DFT results

Hg6S2Te3Se (P1) by HSE06 → mixing enthalpy with respect to Cc Hg$_{3}$SSe$_{2}$ and Cc Hg$_{3}$STe$_{2}$ 3.370 meV per atom